Q: What does rVV10 give for Ca2 I6 V1 (P-31m, #162)?
A: The E<sub>form</sub> is -1.58 eV per atom.

Task: estimate the HSE06 hybrid DFT result for Cu1 Ir3 Sr2 (R-3m, #166) (remark: doubtful: it includes the strain energy of another functional's geometry).
Answer: E<sub>form</sub> -0.16 eV per atom

Q: What does DFT (PBEsol) give for Rb3 Sb1 Te3 (R3m, #160)?
A: The E<sub>form</sub> is -0.72 eV per atom.

Q: What does r2SCAN meta-GGA give for BaLa2Hg3 (P4/mmm)?
A: The E<sub>form</sub> is -0.58 eV per atom.

Q: What does r2SCAN meta-GGA give for In1 Sc2 Zn1 (Pmmm, #47)?
A: The E<sub>form</sub> is -0.50 eV per atom.

Q: What does DFT (PBEsol) give for discandium carbide (I4<sub>1</sub>/amd, #141)?
A: The E<sub>form</sub> is -0.46 eV per atom.

Q: What does DFT (PBEsol) give for Cr1 W2 (C2/m, #12)?
A: The E<sub>form</sub> is 0.08 eV per atom.

Q: What does DFT-LDA give for ordered Mg<sub>0.5</sub>Cd<sub>0.5</sub>Se<sub>0.25</sub>Te<sub>0.75</sub> (Fmm2, #42)?
A: The E<sub>form</sub> is -0.65 eV per atom.